{"formula": "tetragonal BSi2As", "sg": "I-42d, No. 122", "case": "-0.75% isotropic strain within the (001) plane", "xc": "DFT (r2SCAN)", "calculated E_g (direct) [eV]": 0.269}